Computed values

crystal & case & method & remark & Hf 4f7/2 core-level shift with respect to the substrate line [eV] \\
\hline
hydroxylated monoclinic HfO2 (-111) facet with 2.3 terminal OH and 2.3 μ-OH groups per nm² & Hf atom (in C11H13Hf; bonded to 11 C, and to O of the surface) of the adsorbed product of the step O-H* + HfCp2Me2 → O-Hf(C5H5)2Me* + CH4, adsorbate coverage of 0.76 per nm² & PBEsol ΔSCF on r2SCAN+rVV10 geometries & its lab check passed, but had no case like this; the product may have lower forms; less sure for a transition metal in a compound & -0.56 \\